Q: What does r2SCAN give for NaCu<sub>2</sub>CaYS<sub>4</sub> in P-42m (remark: doubtful: the cell and its end members may not have kept one structure)?
A: The formation energy referenced to the P-43m phases of Na<sub>3</sub>CaYS<sub>4</sub> and Cu<sub>3</sub>CaYS<sub>4</sub> is -24.39 meV per atom.

Q: What does PET-OMAD-S (machine-learned potential) give for Na2CuCaYS4 in P-42m (remark: doubtful: the cell and its end members may not have kept one structure)?
A: The formation energy referenced to the P-43m phases of Na<sub>3</sub>CaYS<sub>4</sub> and Cu<sub>3</sub>CaYS<sub>4</sub> is -28.84 meV per atom.